Simulation summary

collision theory for hard spheres 5 Å across gives the bimolecular gas-phase insertion step SiCl2 + CuCl → Cu(SiCl3) (remark: not checked against measurements; no saddle was found, and the real rate may be far lower; may be far slower at low pressure) a log10 of an upper bound on the rate constant in cm³ molecule⁻¹ s⁻¹ (100 °C, high-pressure limit) of -9.5, a log10 of an upper bound on the rate constant in cm³ molecule⁻¹ s⁻¹ (200 °C, high-pressure limit) of -9.5, a log10 of an upper bound on the rate constant in cm³ molecule⁻¹ s⁻¹ (300 °C, high-pressure limit) of -9.4 and a log10 of an upper bound on the rate constant in cm³ molecule⁻¹ s⁻¹ (400 °C, high-pressure limit) of -9.4.
optB88-vdW//rev-vdW-DF2 predicts that the reaction cyclo[CH(O)CHCHCHCHCH]* + O* → cyclo[CCHCH(O)CHCHCH]* + OH* on Ru(10-15) (remark: the same calculation in rev-vdW-DF2 missed its lab check) has an activation barrier from the separately adsorbed reactants of 1.28 eV.
r2SCAN meta-GGA predicts that an O atom (bonded to 1 Ga and 2 Zn; 3.33 Å from the defect) at an O vacancy holding two H (charge 0; as two H on metals; the missing O was bonded to 1 Ga and 2 Zn; nearest metals Ga at 1.8 Å, Zn at 2.0 Å, Zn at 2.8 Å, In at 2.9 Å and Ga at 3.7 Å) in InGaZnO4 (amorphous, low density, 4.75 g/cm³) (remark: not checked against measurements; a learned potential made the glass; with the core hole its sign may differ) has an initial-state O 1s binding-energy shift (relative to its element's mean in the defect-free film) of -0.38 eV and an initial-state O 1s binding-energy shift (relative to the same atom without the defect) of 0.02 eV.
r2SCAN meta-GGA predicts that Sc-doped polar orthorhombic Hf0.5Zr0.5O2 (Pca2₁) with Sc on 6.25% of cation sites and charge-compensating vacancies on 1.56% of O sites (single-domain (001) epitaxial film at +1% in-plane biaxial strain, single Hf15Zr15Sc2O63 SQS, 1 ∥ long axis, 3 ∥ polarization defined relative to the fluorite phase) (remark: not checked against measurements) has a piezoelectric constant e33 of -1.51 C/m², a piezoelectric constant e31 of -2.21 C/m², a piezoelectric constant e32 of -1.63 C/m², a piezoelectric constant e15 of -0.40 C/m² and a piezoelectric constant e24 of 0.57 C/m².
ωB97M-V/SMD//B3LYP-D4 gives the aqueous cleavage of the Si-Br bond of Si(SiH3)3-Br (a cluster model of silicon after a halogen's etch) by NH3 (3 further explicit waters, etchant at 1 mol/L, associative path) (remark: this method missed its lab check) an electronic energy of the reactant complex relative to the separated reactants of -33.3 kJ/mol, an electronic energy of the first transition state relative to the separated reactants (Si-N forms) of -18.3 kJ/mol, an electronic energy of the intermediate relative to the separated reactants (adduct) of -82.0 kJ/mol and an electronic energy of the product complex relative to the separated reactants of -63.1 kJ/mol.
ωB97M-V/SMD//B3LYP-D4 gives the second transition state in the aqueous cleavage of the Si-N bond of Si(OH)2-NH in the ring Si(OH)2NH(SiH2NH)2 (a cluster model of silicon nitride) by H3PO4 (3 further explicit waters, etchant at 1 mol/L, associative path; at this point: H transfer) a Si-N Wiberg bond order (bond to the leaving group) of 0.38, an intrinsic atomic orbital charge on the central Si of 1.82 e and an intrinsic atomic orbital charge on the leaving N of -0.94 e.
PBE0-D3(BJ)//ωB97X-D3(BJ) gives gaseous CrBr2 (name: chromium dibromide) (remark: not checked against measurements; an electronic state is unsure) an anion vertical detachment energy of 2.93 eV.
r2SCAN on r2SCAN+rVV10 geometries gives a Ti atom (bonded to 4 F, and to 2 O of the surface) of intact adsorbed TiF4 on SiO2 (amorphous, 4.1 surface OH per nm²) (θ = 0.69 nm⁻²) (remark: one small patch, and a learned potential made the glass; the surface is metastable, as it has a lower form; less sure, as electrons probably drifted into a level that the hole pulls down) a Bader charge of Ti (with the core hole, counting its charge) of 2.29 e and an adsorbate's gain of Bader electrons with the core hole (which overstates the charge transfer) of 0.35.
RPBE gives Nb_ads on Si-terminated C40-NbSi2(10-11) (surface reconstructed within the as-cleaved cell, lowest-energy structure found) (remark: not checked against measurements; its lowest form is Nb on Si's site plus Si adatom; this form of the face wouldn't be stable in equilibrium) an effective formation energy (against the bulk, stoichiometric crystal at 300 °C) of 1.07 eV.
transition-state theory on rev-vdW-DF2//r2SCAN+rVV10 gives the reaction MoF6 → MoF5* + F* (with one of the surface's O pulled off it and onto the Mo in the product's settled form) on a-HfO2 with an OH site density of 6.7 sites/nm² (in-plane cell area 1.19 nm², pressure of the gas 10 Pa) (remark: this method missed its lab check on sticking probabilities; a higher saddle may lie on the way; includes a rearrangement of the surface; one patch of a glass that a learned potential made; other bonds change too) a log10 of the net rate per site in s⁻¹, ignoring competing reactions (150 °C) of 4.2, a log10 of the net rate per site in s⁻¹, ignoring competing reactions (250 °C) of 4.2, a log10 of the net rate per site in s⁻¹, ignoring competing reactions (350 °C) of 4.2 and a log10 of the net rate per site in s⁻¹, ignoring competing reactions (450 °C) of 4.1.
HSE06//r2SCAN+rVV10 predicts that the reaction HF(g) → F(surface) + 1/2 H2(g) on MoS2 nanosheet one layer thick, carrying 11.5 F adatoms per square nanometre (periodic surface cell, 1.40 nm² in area) (remark: not checked against measurements; a rebuilt layer, which a real surface needn't reach; its electronic state is in doubt) has a mean reaction energy (from zero up to this coverage) of 1.22 eV.
ωB97M-V//r2SCAN+rVV10 predicts that the etch step (*Ge)2(*GeH)SiF + HF(g) + H2O(g) → (*Ge)(*GeH)SiF2 + *GeH + H2O(g) (HF breaking the Si-Ge back bond, with H2O as the proton's relay; Ge in place of three of the site's Si neighbours) on Si(100)-(2×1):H with one H on each dimer atom (periodic surface cell, 1.18 nm² in area) (remark: not checked against measurements) has a co-adsorption energy of both molecules before reaction (negative if bound) of -0.85 eV, a reaction energy (from the separated reactants to the separated products) of -0.73 eV, a reaction energy (from the separated reactants to the adsorbed products, before desorption) of -1.10 eV and a desorption energy of the gaseous product of 0.37 eV.
PW6B95-D3(BJ)//ωB97X-D3(BJ) gives the gas-phase ligand exchange Mo(CH2CHCH2)Cp(CO)2 + Zn(C2H5)2 → Mo(C2H5)Cp(CO)2 + Zn(CH2CHCH2)(C2H5) (remark: not checked against measurements) a reaction enthalpy at 298 K of 96.8 kJ/mol.
r2SCAN+rVV10 gives the removal of one surface atom as SiO(g) on dimerized Si0.5Ge0.5(100) (2×1) with one H at each end of every dimer, after O adsorption at an areal density of 19.6 atoms per nm² (periodic surface cell, 1.23 nm² in area) (remark: not checked against measurements; a rebuilt layer, which a real surface needn't reach; an upper bound; one random arrangement of the alloy) a removal energy (at the easiest site found, with any ligands taken from the surface) of 4.80 eV.
DFT (PBEsol) predicts that Ti on the Si site in C54-titanium disilicide (remark: not checked against measurements) has a change in formation energy at a hydrostatic volume change of -1.5% of 71 meV, a change in formation energy at a hydrostatic volume change of +1.5% of -70 meV, a change in formation energy at -2% biaxial strain in the (001) plane of 22 meV, a change in formation energy at +2% biaxial strain in the (001) plane of -57 meV, a change in formation energy at -1% strain under uniaxial stress along [100] of 17 meV and a change in formation energy at +1% strain under uniaxial stress along [100] of -23 meV.
r2SCAN meta-GGA gives decohesion between adjacent (110) planes in magnesium fluoride (No. 136) (rutile structure, cleaved between atomic layers 0.69 Å apart, both surfaces F-terminated) a density of broken bonds of 10.1 per nm² and a longitudinal elastic stiffness along the plane's normal of 228 GPa.
ωB97M-V/SMD//B3LYP-D4 with no outer waters predicts that the aqueous conversion of [Ce(HO2)3(H2O)4]⁺ (roughly bicapped square antiprismatic, singlet, ligand bound by 3 O and 3 OH, protonated at coordinated O ×3) to [Ce(HO2)3(H2O)2]⁺ (dodecahedral, singlet, ligand bound by 3 O and 3 OH, protonated at coordinated O ×3) (balanced by liquid water; ligand, in any protonation state: peroxide) (remark: not checked against measurements) has a standard Gibbs energy change at 25 °C of 17.2 kJ/mol.
ωB97M-V//ωB97X-D3(BJ) gives gaseous Hf(OiPr) (name: isopropoxohafnium) (remark: spin-contaminated) a change in the cation's energy on relaxing from the neutral's geometry of -0.21 eV.
r2SCAN ΔSCF on r2SCAN+rVV10 geometries predicts that a surface Mo atom (bonded to 10 Mo, and to Cl and Si of the adsorbate; 0.1 Å above the adsorbate-free surface's top heavy atom; one of 5 alike) beside reacted Si2Cl6 (split into 2 × ClSi (on Mo) and 4 × Cl (on Mo)) on bare Mo(110) surface (θ = 0.89 nm⁻²) (remark: its lab check passed, but had no case like this; other products may be lower) has a core-level Mo 3d5/2 binding energy (from the Fermi level, calibrated to one measured line) of 227.85 eV, a core-level Mo 3d5/2 binding-energy shift (relative to the substrate's own line) of -0.05 eV, an initial-state part of the Mo 3d5/2 shift (relative to the substrate's own line) of 0.05 eV and a final-state (screening) part of the Mo 3d5/2 shift (relative to the substrate's own line) of -0.10 eV.
LAK predicts that Ag2Ba (No. 191) (r2SCAN-relaxed structure) has a ballistic conductance per area (across the (0001) plane) of 0.233 ×10¹⁵ S/m², a ballistic conductance per area (across the (10-10) plane) of 0.341 ×10¹⁵ S/m², a ballistic conductance per area (across the (11-20) plane) of 0.343 ×10¹⁵ S/m² and a ballistic conductance per area (across the (10-11) plane) of 0.323 ×10¹⁵ S/m².
RPBE//rev-vdW-DF2 predicts that the elementary step CHC(CF3)O* + * → CF3CO* + CH* on Ir(211) has an activation barrier from the adsorbed reactant of 1.02 eV.
DFT (PBEsol) gives Ti at the coincidence interface of Cu(111) with β-Si3N4(0001) (one solute atom per 0.50 nm², matched at 9:1 surface cells, rotated by 0°, Si3N4 strained by -0.3% and -0.3%) (remark: the same calculation in r2SCAN missed its lab check; an idealized interface, with no sites tried inside the Si3N4; the conductor would break within itself first; the fracture surfaces are metastable) a Rice-Wang change in the work of separation per solute atom (negative if embrittling) (solute on the Cu fracture surface) of 0.66 eV.
r2SCAN+rVV10//rev-vdW-DF2 predicts that the conversion of the adsorbed acetylacetonate complex Al(acac)Cl to Al(acac)* and Cl* on CoAl(110) terminated by a mixed aluminum–cobalt layer (acac: acetylacetonate) (remark: this method puts whole depositions too far uphill; the program warned about an electronic state; the slab's lower magnetic state isn't used) has a reaction energy (each species adsorbed separately) of 0.12 eV.
ωB97X-D3(BJ) gives the MoCl5···cyclo[OSiH2OSiH2] reactant complex leading to Mo(OSiH2OSiH2Cl)Cl4 in the gas phase (doublet; second reactant: a molecular model of a siloxane ring of two Si; surface modeled: silica) a Si-Cl distance (bond that the reaction forms) of 3.08 Å and a Si-Cl Mayer bond order (bond that the reaction forms) of 0.08.
DLPNO-CCSD(T)/CBS//B3LYP-D4 plus ωB97M-V/SMD solvation with no outer waters and a literature proton hydration energy gives the aqueous equilibrium [MoO2Cl(OH)(H2O)2] ⇌ [MoO3Cl]⁻ + 2 H2O + H⁺ (remark: the same calculation in ωB97M-V/SMD missed its lab check; the method's mean absolute error on like measurements is 4.4 log units) a pKa at 25 °C of -3.1.
HSE06 on r2SCAN geometries predicts that an extra Mg atom in amorphous SiOₓ with x = 1.5 (charge 0, mean over cells' lowest sites) (remark: not checked against measurements; the glass is a bond-switching model; the glass settled further in some cells) has a solution energy (against a free Mg atom) of -0.43 eV.
PBEsol on r2SCAN+rVV10 geometries predicts that a free-standing (001) film of 6 cation layers cut from polar orthorhombic (Pca21) HfO2 (polar axis c, 1×2 cell, with 2 × (OH⁻ added on the positive face and H⁺ added on the negative face), doped with 2 La for Hf and 1 O vacancy per 52 Å² cell, dopants in the outermost cation layer at the polarization's positive face) (remark: not checked against measurements) has a solution energy (taking up hexagonal La2O3 and giving off monoclinic HfO2) of -0.759 eV per La.
ωB97M-V/SMD//B3LYP-D4 gives HCl-induced splitting of Si(OH)2F-OSiH3 (SiO2 model cluster) at its Si–O bond under aqueous conditions (microsolvated by 3 additional H2O, c(preassociated etchant) = 1 mol/L, direct path without an adduct) (remark: this method missed its lab check) a Gibbs energy of the reactant complex relative to the separated reactants (25 °C) of 14.2 kJ/mol, a Gibbs energy of the transition state relative to the separated reactants (Si-Cl forms, Si-O breaks and 2 H transfers, 25 °C) of 84.8 kJ/mol and a Gibbs energy of the product complex relative to the separated reactants (25 °C) of 58.6 kJ/mol.
r2SCAN+rVV10 predicts that the reaction Si-N + H2S → Si-SH + H-N of one molecule with one Si-N bond in amorphous Si3N4 (at one 1.65 Å bond picked as typical, with the attacked Si bonded to 4 N, and the leaving N to 2 Si at an angle of 129° to the bond, with the molecule beside it, before it reacts) (remark: a learned potential made the glass) has a distance from the attacked Si to the leaving N of 1.64 Å, a distance from the attacked Si to the molecule's S of 3.20 Å, a distance from the molecule's S to the transferred H of 1.32 Å and a distance from the leaving N to the transferred H of 3.96 Å.
r2SCAN with semicore states predicts that an O atom (bonded to 2 In and 1 Zn at 1.98 to 2.19 Å) in amorphous In-Zn-O with In:Zn = 2:1 (undefected host, quenched structure no. 2) (remark: such values missed their lab check; a learned potential made the glass; the sign means little, as η is near 1) has a quadrupole coupling C_Q of ¹⁷O of -2.68 MHz.
rev-vdW-DF2 on r2SCAN+rVV10 geometries predicts that the reaction B-O + NH3 → B-NH2 + H-O of one molecule with one B-O bond in borophosphosilicate glass with three B and two P to 14 Si (modelled as Si28B6P4O75) (at one 1.36 Å bond picked for a low product, with the attacked B bonded to 3 O, and the leaving O to 1 B and 1 Si at an angle of 149° to the bond) (remark: the same calculation in r2SCAN+rVV10 missed its lab check on reaction energies; the glass is a bond-switching model; other bonds change too) has a reaction energy (from the free gas and the empty glass, negative if favourable) of -0.68 eV.
DFT (PBEsol) predicts that tetragonal (P42/nmc) Hf0.5Zr0.5O2 with Gd on 6.25% of the cation sites and compensating vacancies on 1.56% of the O sites (clamped to the polar phase's (111) plane at -3% biaxial strain, in its own lowest orientation, one quasi-random Hf15Zr15Gd2O63 cell) (remark: the same calculation in r2SCAN+rVV10 missed its lab check; the tetragonal cell is distorted, and is tetragonal only on average) has a mean static permittivity (at fixed strain) of 27.1, a static permittivity normal to the film (at fixed strain, with its fourfold axis at about 55° to the film's normal) of 26.4, a lowest principal static permittivity (at fixed strain) of 20.1, a middle principal static permittivity (at fixed strain) of 26.5 and a highest principal static permittivity (at fixed strain) of 34.8.